Within HSE06 on r²SCAN geometries, a Zn atom (bonded to 4 O; 3.57 Å from the defect) at an O vacancy (charge 0; the missing O was bonded to 1 Ga and 2 Zn; nearest metals Zn at 1.8 Å, Zn at 2.4 Å, Ga at 3.5 Å, Zn at 3.6 Å and Zn at 3.6 Å) in a-InGaZnO4 (remark: such values missed their lab check; a learned potential made the glass; it may ionize in a larger cell; includes a lasting rearrangement of the glass) is found to have a ⁶⁷Zn quadrupolar coupling constant C_Q of 25.5 MHz.